Formula & System & Method & Remark & P_min (q = 0), lowest principal value of the elastic dipole tensor Pij (P > 0 for expansion) [eV] & P2 (q = 0), elastic dipole tensor eigenvalue with P1 ≤ P2 ≤ P3 (positive for expansion) [eV] & Maximum eigenvalue of the elastic dipole tensor Pij for q = 0 (positive = expansive) [eV] \\
\hline
CuAu-type InGaAs2 & vacancy-sulfur pair (VIn–SAs), atomically ordered alloy, global-minimum geometry for each charge state q & r2SCAN & the spin is unsure; not checked against measurements & -14.0 & -10.7 & -3.9 \\
gallium(III) nitride & zinc-oxygen pair (ZnGa–ON), most favourable atomic arrangement for each defect charge & HSE06 & not checked against measurements & 1.8 & 2.1 & 2.5 \\